formula	space group	case	functional	remark	result
thiophene adsorbed on a free monolayer of MoS2	-	not dissociated, surface concentration 0.72E14 cm-2	RPBE-D3//r2SCAN+rVV10	not checked against measurements	E_ads (negative for stable adsorption) -0.49 eV
a Ge dangling bond (backed by three Ge) near the interface of GeO2 on Ge(001)	-	1.4 Å into the Ge from interface 2	hybrid DFT (HSE06)	one site in one model; this method failed its lab check on Si and SiC	effective U for charge state 0 0.43 eV
an O vacancy near the interface of amorphous Al2O3 on amorphous InGaZnO4	-	0.7 Å into the amorphous InGaZnO4 from interface 2, at a site bonded to 1 Al + 1 Ga + 1 In	HISS	one site in one model; shallow levels aren't counted; a lower structure may be missing	charge state stable throughout the band gap of amorphous InGaZnO4 2 e
isolated tin atom on a free-standing hexagonal BN monolayer with a quadruple vacancy, formed by removing one B atom and the three atoms bonded to it	-	-	r2SCAN+rVV10	not checked against measurements; assumes that the spin changes freely	penetration barrier through the sheet from the most stable site 1.67 eV
polar orthorhombic HfO2 (space group 29) with a cation-site Ce fraction of 6.25%	-	(111) epitaxial film, -1% biaxial strain, alloy modeled by one Hf30Ce2O64 SQS	r2SCAN+rVV10	-	effective coordination of Ce atoms 6.7; average bond length of Ce 2.255 angstrom; effective coordination of Hf atoms 6.8; average bond length of Hf 2.128 angstrom; effective coordination of O atoms 3.4; average bond length of O 2.132 angstrom
O vacancy with added 2 H near the interface of amorphous Al2O3 on β-Ga2O3(-201)	-	1.1 Å into the β-Ga2O3 from interface 1	HISS	one site in one model; the passivant doesn't stay bonded at the defect; includes a wider rearrangement of the stack; the same calculation in HSE06 missed its lab check	(+4/+2) defect level above E_V of β-Ga2O3 3.25 eV
the reaction cyclo[CH(SiCl3)CHCHCHCH]* → (Cp)* + SiCl3* on Ni/Si-terminated NiSi(111)	-	-	rev-vdW-DF2	not checked against measurements	reaction energy for separately adsorbed reactants and products -0.76 eV
conversion of adsorbed CH2NC and adsorbed oxygen into adsorbed CHNC and adsorbed OH on Co(0001)	-	-	rev-vdW-DF2	not checked against measurements	reaction energy for separately adsorbed reactants and products 0.31 eV
monoclinic ZrO2	P21/c	Cr on Zr's site, in its lowest form at each charge	DD-r2SCAN	not checked against measurements	(0/1−) level relative to the valence band maximum 1.69 eV; ∂(ε(0/-1) − E_VBM)/∂P 12 meV/GPa; d[E_C − ε(0/-1)]/dP -10 meV/GPa
alpha-quartz SiO2	-	defect pair of a tin-for-silicon substitution and a vacancy on the oxygen sublattice, charge -1, spin 1/2, about C1 symmetry, nucleus: O with 1 Si at 1.57 Å and 1 Sn at 2.04 Å, 2.04 Å from the atom with the most spin	r2SCAN on HSE06 geometries	-	¹⁷O NQCC -3.90 MHz; Voronoi atomic spin population ρ 0.100 electrons
melt-quenched amorphous InGaZnO4 (quench rate 270 K/ps)	-	O atom (bonded to 2 Ga and 1 Zn; 3.44 Å from the defect) at an O vacancy holding two H (charge +2; as one H on metal and a hydroxyl; the missing O was bonded to 2 In, 1 Ga and 1 Zn; nearest metals Ga at 1.7 Å, Zn at 2.2 Å, In at 2.3 Å, In at 2.3 Å and In at 3.7 Å)	DFT (r2SCAN)	not checked against measurements; a learned potential made the glass; without the cell's charged background, about 0.2 eV higher per unit of positive charge; with the core hole its sign may differ	O 1s binding energy shift in the initial-state approximation, relative to the O mean in the pristine film 0.55 eV; initial-state O 1s core-level shift (CLS) from the same atom's binding energy in the pristine structure 0.27 eV
gas-phase reaction ZnMeBr → ZnMe + Br	-	-	a collision-limit estimate on ωB97M-V//PBE0-D3(BJ)	not checked against measurements	log10 of the upper-bound first-order rate constant (s⁻¹) in the high-pressure limit at 200 °C -27.0; log10 of the upper-bound first-order rate constant (s⁻¹) in the high-pressure limit at 300 °C -19.4; log10 of the upper-bound first-order rate constant (s⁻¹) in the high-pressure limit at 400 °C -14.1